Crystal & Symmetry & Functional & Result \\
\hline
trigonal Pt2TiO6 & P-31m & Boltzmann equation in r²SCAN & relative coherence contribution to the lattice thermal conductivity at 300 K (BTE, r2SCAN) 1.48 %; κph anisotropy ratio (max/min, 300 K, r2SCAN-BTE) 1.54; r2SCAN BTE phonon thermal conductivity κph in the direction of poorest heat conduction at 300 K 21.47 W/mK; r2SCAN BTE mode-averaged phonon linewidth normalized by frequency at 300 K 0.86 %; directionally averaged lattice thermal conductivity κL at 300 K from the r2SCAN phonon BTE 29.22 W/mK \\
monoclinic Zn2GeSiN4 & P21 & Boltzmann equation in r²SCAN & relative coherence contribution to the lattice thermal conductivity at 300 K (BTE, r2SCAN) 0.32 %; κph anisotropy ratio (max/min, 300 K, r2SCAN-BTE) 1.21; r2SCAN BTE phonon thermal conductivity κph in the direction of poorest heat conduction at 300 K 43.88 W/mK; r2SCAN BTE mode-averaged phonon linewidth normalized by frequency at 300 K 0.66 %; average κL (r2SCAN, 300 K) 47.7 W/mK \\
orthorhombic IrPTe & Pbca & Boltzmann equation in r²SCAN & relative coherence contribution to the lattice thermal conductivity at 300 K (BTE, r2SCAN) 0.48 %; κph anisotropy ratio (max/min, 300 K, r2SCAN-BTE) 1.74; r2SCAN BTE phonon thermal conductivity κph in the direction of poorest heat conduction at 300 K 17.05 W/mK; r2SCAN BTE mode-averaged phonon linewidth normalized by frequency at 300 K 0.20 %; average κL (r2SCAN, 300 K) 24.8 W/mK \\
La3Al5O12 garnet & - & Boltzmann equation in r²SCAN & relative coherence contribution to the lattice thermal conductivity at 300 K (BTE, r2SCAN) 12.40 %; κph anisotropy ratio (max/min, 300 K, r2SCAN-BTE) 1.00; r2SCAN BTE phonon thermal conductivity κph in the direction of poorest heat conduction at 300 K 7.77 W/mK; r2SCAN BTE mode-averaged phonon linewidth normalized by frequency at 300 K 1.40 %; average κL (r2SCAN, 300 K) 7.8 W/mK \\
orthorhombic CuHgInTe3 & C2221 & Boltzmann equation in r²SCAN & relative coherence contribution to the lattice thermal conductivity at 300 K (BTE, r2SCAN) 5.71 %; mode-averaged phonon linewidth normalized by frequency at 300 K with the r2SCAN meta-GGA 3.2 % \\
Ga2Si2O7 & P21/c & Boltzmann equation in r²SCAN & relative coherence contribution to the lattice thermal conductivity at 300 K (BTE, r2SCAN) 3.67 %; κph anisotropy ratio (max/min, 300 K, r2SCAN-BTE) 1.32; lattice thermal conductivity along the least conductive direction at 300 K (r2SCAN) 8.70 W/mK; r2SCAN BTE mode-averaged phonon linewidth normalized by frequency at 300 K 1.48 %; directionally averaged lattice thermal conductivity κL at 300 K from the r2SCAN phonon BTE 10.19 W/mK \\